- indium arsenide (InAs) (F4̄3m), Mn_In at the ISF on the (111) plane, defect charge of -1: r²SCAN (VASP) magnetic moment of the manganese atom on the lattice site closest to the fault 4.28 Bohr magnetons, μ(Mn) far from the fault 4.28 Bohr magnetons